Computed values

DFT-PBEsol gives CN₃Ti₄ [P2/c] a superconducting energy gap of 0.48 meV, a relative spread of the superconducting gap of 46 %, a London penetration depth λL of 44 nm, a coherence length ξ of 160 nm, a γ (with electron-phonon mass enhancement) of 10 mJ/(K² mol of formula units) and a N_↑(EF) + N_↓(EF) of 0.37 per eV per atom.
DFT (r2SCAN) predicts that OsSbTe [P2₁/c] (temperature: 600 K) has a lattice thermal conductivity κL in the a direction of 10 W/(m K), a b-direction phonon thermal conductivity kph of 9.9 W/(m K) and a κph ∥ c of 10 W/(m K).